DFT-HSE06 predicts that V_N near the Si₃N₄/GaN interface on the polar faces of GaN (3.7 Å into the amorphous Si3N4 from interface 1, the Ga face, (0001), of GaN against Si3N4, at a site bonded to 3 Si) (remark: one site in one model; a metastable level; the defect moves or rebonds away from this site; includes a wider rearrangement of the stack; not converged with the cell's size; this method missed its lab check; includes rebonding) has a vertical charge transition level above the GaN VBM (charge 0 → +1) of 0.91 eV, an ionic relaxation energy in charge state +1 after a vertical transition from charge state 0 of 1.84 eV and a configuration coordinate displacement ΔQ for the +1/0 transition of 15.4 amu^½ Å.
DFT-HSE06 gives an Ga3≡N• dangling bond near the SiO₂/polar GaN interfaces (1.0 Å into the GaN from interface 2, the N face, (000-1), of GaN against SiO2) (remark: one site in one model; this method failed its lab check on Si and SiC) a vertical charge transition level above the GaN VBM (charge 0 → -1) of 2.49 eV, an ionic relaxation energy in charge state -1 after a vertical transition from charge state 0 of 0.81 eV, a vertical charge transition level above the GaN VBM (charge -1 → 0) of 0.93 eV, an ionic relaxation energy in charge state 0 after a vertical transition from charge state -1 of 0.75 eV and a configuration coordinate displacement ΔQ for the 0/-1 transition of 2.1 amu^½ Å.
DFT-HSE06 gives a Ga vacancy near the interface of Al2O3 on GaN(0001) (6.1 Å into the GaN from interface 1, the Ga face, (0001), of GaN against Al2O3, at a site bonded to 4 N) (remark: one site in one model; this method missed its lab check) a vertical charge transition level above the GaN VBM (charge 0 → -1) of 1.91 eV, an ionic relaxation energy in charge state -1 after a vertical transition from charge state 0 of 0.51 eV, a vertical charge transition level above the GaN VBM (charge -1 → 0) of 0.89 eV, an ionic relaxation energy in charge state 0 after a vertical transition from charge state -1 of 0.52 eV and a configuration coordinate displacement ΔQ for the 0/-1 transition of 2.6 amu^½ Å.